* In₂YKCl₆ (R3), strontium incorporated on the yttrium sublattice (Sr_Y), sublattice concentration 1/4: MS1 net μ_spin per cell 0.999 μ_B, largest single-site spin moment (m_max) 0.428 μ_B
* ZrCoGe (Pnma), (001) surface, 14.3 Å film: r2SCAN meta-GGA average nearest-neighbor distance ⟨dNN⟩ 2.483 Å, film thickness (nucleus to nucleus) 13.01 Å, min. internuclear distance 2.302 Å
* CuEuOSe (P4/nmm), (100) facet, 7.8-Å-thick slab: r2SCAN meta-GGA surface formation energy 0.75 J m-2
* Au₂ScMg (Fm3̄m), neutral magnesium antisite on the gold site (Mg_Au), periodic cell with 64 atoms: GAM density of states N(E) averaged over approximately EF ± 0.4 eV 0.596 states/eV per atom
* CdMg₂Te₃ (Cc), phosphorus incorporated on the tellurium sublattice (P_Te) (site 1 of 3), sublattice concentration 1/18: DFT (PBEsol) energy of substitution 1.85 eV
* W2V4O11N (Cm): HSE06 hybrid DFT density of states N(E) averaged over approximately EF ± 0.4 eV 0.005 states/eV per atom, largest single-site spin moment (m_max) 1.607 μ_B
* AlZn₂Ti₅ (I4/mmm), (100) facet, 7.9-Å-thick slab: HSE06 hybrid DFT theoretical VBM–CBM gap 0.00 eV
* Ga₂MgGeN₄ (I4̄2m), (100) facet, 9.2-Å-thick slab: r2SCAN meta-GGA average nearest-neighbor distance ⟨dNN⟩ 1.873 Å, film thickness (nucleus to nucleus) 8.980 Å, min. internuclear distance 1.793 Å